Computed values

crystal, space group, method, mean nearest-neighbour (NN) distance of calcium for a coordination number of 15 [Å]
Na3Ba2CaSb2Bi, Amm2, hybrid DFT (HSE06), 3.843